First-principles data

Q: What does PBEsol give for langasite-type La3Ga5SnO14 (-3% biaxial strain in the (0001) plane, other dimensions held) (remark: doubtful)?
A: The hole effective mass (harmonic mean over directions) is 3.372 m0.

Q: What does r2SCAN give for C4H8N2S4 (space group C2/m, no. 12)?
A: The hole effective mass (harmonic mean over directions) is 1.005 m0.

Task: estimate the PBEsol result for LuZrNO2 (space group Imma, no. 74).
Answer: hole effective mass (harmonic mean over directions) 0.311 m0 and median optical transition energy 5.577 eV

Task: estimate the r²SCAN+rVV10 result for RbAgF6 (space group R-3).
Answer: hole effective mass (harmonic mean over directions) 5.057 m0

Task: estimate the PBEsol result for Cd2Be5S7 (space group R3m, no. 160).
Answer: hole effective mass (harmonic mean over directions) 0.741 m0

Q: What does rev-vdW-DF2 give for BaAs2O4 (space group R-3m, no. 166)?
A: The hole effective mass (harmonic mean over directions) is 0.880 m0.

Task: estimate the rev-vdW-DF2 result for Sn4HfS4Se6 (space group P3m1, no. 156) (on the lattice of Sn4GeS4Se6).
Answer: hole effective mass (harmonic mean over directions) 0.760 m0

Q: What does TASK give for C5H8NO3PS (space group P21/c, no. 14) (at 4.5 GPa)?
A: The hole effective mass (harmonic mean over directions) is 3.550 m0.

Task: estimate the GLLB-SC result for BaSrSn2Se4 (space group P2/m, no. 10) (remark: doubtful).
Answer: hole effective mass (harmonic mean over directions) 0.376 m0

Task: estimate the HSE06 result for Pb2ZnSn3S6 (space group C2/m) (remark: doubtful).
Answer: hole effective mass (harmonic mean over directions) 0.178 m0

Q: What does r2SCAN give for GaAsO3 (space group R3m, no. 160)?
A: The hole effective mass (harmonic mean over directions) is 1.617 m0.

Task: estimate the r2SCAN result for Li2ZnGeSe4 (space group I-42m, no. 121) (remark: doubtful).
Answer: hole effective mass (harmonic mean over directions) 0.516 m0

Q: What does PBEsol give for brookite TiO2?
A: The hole effective mass (harmonic mean over directions) is 1.455 m0 and the median optical transition energy is 4.978 eV.
In the lab, TiO2 (anatase, I41/amd) shows a hole mass of 0.8 m_e (298 K).

Task: estimate the r2SCAN result for Mg2Zn3SSe4 (space group R3m) (-1.5% biaxial strain in the (10-10) plane).
Answer: hole effective mass (harmonic mean over directions) 0.446 m0, strain energy 3.628 meV per atom and average in-plane stress (tensile positive) -1.597 GPa

Q: What does N12 give for BaP2O6 (space group C2/c, no. 15)?
A: The hole effective mass (harmonic mean over directions) is 2.681 m0.

Task: estimate the HSE06 result for TlZn2I5 (space group C2, no. 5) (remark: doubtful).
Answer: hole effective mass (harmonic mean over directions) 1.977 m0

Task: estimate the r²SCAN+D3(BJ) result for C14H8Fe2N6O4S4 (space group P-1) (remark: doubtful).
Answer: hole effective mass (harmonic mean over directions) 5.976 m0

Task: estimate the HSE06+D3 result for RuN3O3Br (space group P63mc, no. 186) (on the lattice of FeN3O3Br) (remark: doubtful).
Answer: hole effective mass (harmonic mean over directions) 2.266 m0

Task: estimate the PBEsol result for PbMg2SeTe2 (space group P3m1, no. 156) (at 2 GPa).
Answer: hole effective mass (harmonic mean over directions) 0.983 m0

Q: What does r2SCAN give for Ca2GeS3 (space group C2/c, no. 15)?
A: The hole effective mass (harmonic mean over directions) is 0.791 m0 and the median optical transition energy is 5.156 eV.

Q: What does PBEsol give for AgGaSe2O8 (space group C2/m, no. 12) (+3.6% uniaxial strain along [001], other dimensions held) (remark: doubtful)?
A: The hole effective mass (harmonic mean over directions) is 3.351 m0.

Task: estimate the LDA result for C17H22B10 (space group P-1) (at 1 GPa) (remark: doubtful).
Answer: hole effective mass (harmonic mean over directions) 3.753 m0

Task: estimate the N12 result for Cd2HfTiO6 (space group R3) (-3% uniaxial strain along [0001]) (remark: doubtful).
Answer: hole effective mass (harmonic mean over directions) 1.619 m0

Q: What does PBEsol give for NaHgF3 (space group R3c, no. 161) (remark: doubtful)?
A: The hole effective mass (harmonic mean over directions) is 2.320 m0.